In5N4P (R3m), -2.25% uniaxial strain parallel to [0001] by DFT (r2SCAN) → mean transverse normal strain 0.614 %
PdNi2Se4 (Cmmm) by DFT (PBEsol) → N(E) within ~0.4 eV of E_F 0.673 states/eV per atom, arithmetic mean of the Voigt and Reuss shear moduli 26.86 GPa, VRH Young's modulus 72.43 GPa, maximum zone-centre vibrational frequency of the computational cell 233.6 1/cm, Poisson's ratio (Voigt–Reuss–Hill average) 0.348, polycrystalline P-wave velocity 3.930 km/s
LiGeNO (R3m) by DFT (PBEsol) → formation energy per atom -1.2 eV/atom
GaInAg2Te4 (I-4), under 4 GPa by r2SCANh → volume per atom 30 Å3/atom